DFT results

## interstitial Cs in organosilicate glass (SiCOH) with a CH3/Si ratio of 2/3, charge q = +1, E$_F$ − E$_{VBM}$ = E$_g$/2, mean of the per-cell minimum-energy sites
r2SCAN+rVV10 on r2SCAN geometries results
remark: not checked against measurements; the glass is a bond-switching model
solution energy (against bulk Cs): -2.47 eV
solution energy (against a free Cs atom): -3.24 eV

## beta-Sn [010](301) STGB
r2SCAN results
remark: not checked against measurements; r2SCAN puts another bulk phase lower; may depend on the cell's size
work of separation to the crystal's plain, relaxed faces: 0.88 J/m²

## hydroxylated monoclinic HfO$_2$($\bar{1}$11) surface (2.3 terminal OH/nm², 2.3 bridging OH/nm²), C atom (in C7H12HfNO; bonded to H, 2 C and Hf; one of 5 alike) of the adsorbed product of the step O-Hf(C5H5)(NMe2)2* + H2O → O-Hf(C5H5)(NMe2)(OH)* + HNMe2 (earlier: HfCp(NMe2)3 binds at O-H and loses NMe2 as HNMe2), adsorption density 0.76 nm⁻²
r2SCAN+rVV10 results
remark: the product may have lower forms
bond length C-H: 1.08 Å
shortest bond length C-C: 1.41 Å
longest bond length C-C: 1.42 Å
bond length C-Hf: 2.56 Å
height above the adsorbate-free surface's top heavy atom: 3.4 Å

## Mo(110), with half a layer of O in threefold hollows (2×1), intact adsorbed AsH3, coverage 0.89 per nm²
r2SCAN on r2SCAN+rVV10 geometries results
remark: at best metastable, as a reacted form is lower
work function with the adsorbate: 4.48 eV